First-principles data

| Formula | Space group | Case | Functional | Remark | Result |
|---|---|---|---|---|---|
| Ni$_3$Pt$_5$Co$_2$ | C2/m | +1.6% biaxial strain in the (001) plane, other dimensions held | PET-OMat-S (machine-learned potential) | - | strain-induced change in total energy 9.253 meV atom⁻¹; average of the two in-plane principal stresses (tension taken as positive) 6.720 GPa |
| In3GaSb4 | I-42m | -2% uniaxial strain along [110] | MS1 | - | strain-induced change in total energy 2.894 meV atom⁻¹; uniaxial normal stress (compression negative) -1.235 GPa |
| Be$_2$Cd$_3$Se$_4$Te | R3m | +2% uniaxial strain along [0001] | PBEsol | - | strain-induced change in total energy 2.654 meV atom⁻¹; uniaxial normal stress (compression negative) 1.727 GPa |
| Mo$_3$Te$_4$ | R$\bar{3}$ | +2% uniaxial strain along [0001] | HSE06 | - | strain-induced change in total energy 0.752 meV atom⁻¹; uniaxial normal stress (compression negative) 0.592 GPa |
| InSb | Cmcm | +2% biaxial strain in the (100) plane | LDA | doubtful | strain-induced change in total energy 7.324 meV atom⁻¹ |
| CdZn3O4 | P-4m2 | -2.25% biaxial strain in the (001) plane, other dimensions held | PBEsol | - | strain-induced change in total energy 12.23 meV atom⁻¹; average of the two in-plane principal stresses (tension taken as positive) -6.797 GPa |
| Nb5Te4 | I4/m | +1.12% shear strain between [001] and [100] | SevenNet-l3i5 (machine-learned potential) | - | strain-induced change in total energy 0.402 meV atom⁻¹; shearing stress 0.516 GPa |
| ordered ZnS$_{0.6}$Se$_{0.4}$ | R3m | -2.25% uniaxial strain along [0001] | MACE-MPA-0+D3(BJ) (machine-learned potential) | - | strain-induced change in total energy 3.717 meV atom⁻¹; uniaxial normal stress (compression negative) -2.518 GPa |
| SnCdAsSb | Cc | +1% uniaxial strain along [001] | optPBE-vdW | - | strain-induced change in total energy 0.454 meV atom⁻¹; uniaxial normal stress (compression negative) 0.505 GPa |
| Al$_5$AgCu$_4$ | P4/mmm | +1.2% uniaxial strain along [110] | PET-OMAD-S (machine-learned potential) | - | strain-induced change in total energy 1.079 meV atom⁻¹; uniaxial normal stress (compression negative) 1.840 GPa |
| ZnHgSSe | P3m1 | -4.5% biaxial strain in the (10-10) plane | r2SCAN | - | strain-induced change in total energy 31.05 meV atom⁻¹; average of the two in-plane principal stresses (tension taken as positive) -4.360 GPa |
| 2H delafossite AlCuO$_2$ | - | +1.6% uniaxial strain along [11-20] | vdW-DF-C09 | - | strain-induced change in total energy 2.180 meV atom⁻¹; uniaxial normal stress (compression negative) 4.339 GPa |
| Mg2PdO3 | Immm | +6.75% shear strain between [100] and [010] | MACE-MPA-0 (machine-learned potential) | - | strain-induced change in total energy 10.16 meV atom⁻¹; shearing stress 4.717 GPa |
| Cu$_2$PtSc$_2$ | I4/mmm | -2.4% uniaxial strain along [110] | PET-OMat-S (machine-learned potential) | - | strain-induced change in total energy 4.937 meV atom⁻¹; uniaxial normal stress (compression negative) -4.030 GPa |
| CaH2 | Fm-3m | -0.5% biaxial strain in the (001) plane | r2SCAN | - | strain-induced change in total energy 0.332 meV atom⁻¹; average of the two in-plane principal stresses (tension taken as positive) -0.560 GPa |
| ordered InP$_{0.6}$Sb$_{0.4}$ | Imm2 | +3% biaxial strain in the (001) plane | GAM | - | strain-induced change in total energy 11.04 meV atom⁻¹; average of the two in-plane principal stresses (tension taken as positive) 1.873 GPa |
| stannite-type HgCu$_2$GeS$_4$ | - | -3% biaxial strain in the (110) plane | MACE-MPA-0+D3(BJ) (machine-learned potential) | - | strain-induced change in total energy 12.22 meV atom⁻¹; average of the two in-plane principal stresses (tension taken as positive) -3.326 GPa |
| ordered Cd$_{0.4}$Zn$_{0.6}$S$_{0.6}$Se$_{0.4}$ | R3m | +2.4% uniaxial strain along [0001] | PBEsol | - | strain-induced change in total energy 3.634 meV atom⁻¹; uniaxial normal stress (compression negative) 2.258 GPa |
| LaAlTiO5 | C2/c | +1.5% biaxial strain in the (001) plane | PBEsol | - | strain-induced change in total energy 3.986 meV atom⁻¹; average of the two in-plane principal stresses (tension taken as positive) 3.630 GPa |
| ordered BaSn$_{0.25}$Ge$_{0.75}$O$_3$ | P1 | +2% biaxial strain in the (001) plane | PET-OMAD-S (machine-learned potential) | - | strain-induced change in total energy 4.145 meV atom⁻¹; average of the two in-plane principal stresses (tension taken as positive) 1.889 GPa |
| Al$_{10}$MgO$_{16}$ | R3m | -0.8% uniaxial strain along [1-100] | rigid-ion Morse (force field) | - | strain-induced change in total energy 0.502 meV atom⁻¹; uniaxial normal stress (compression negative) -2.222 GPa |
| TiHfSr$_3$O$_7$ | I4mm | +1.5% biaxial strain in the (110) plane | SevenNet-0 (machine-learned potential) | - | strain-induced change in total energy 4.796 meV atom⁻¹; average of the two in-plane principal stresses (tension taken as positive) 3.544 GPa |
| PdS | P63/mmc | +2% biaxial strain in the (0001) plane | MACE-MPA-0 (machine-learned potential) | - | strain-induced change in total energy 3.557 meV atom⁻¹; average of the two in-plane principal stresses (tension taken as positive) 1.941 GPa |
| high quartz (SiO$_2$) | - | +2.4% uniaxial strain along [0001] | PBEsol | - | strain-induced change in total energy 2.559 meV atom⁻¹; uniaxial normal stress (compression negative) 2.477 GPa |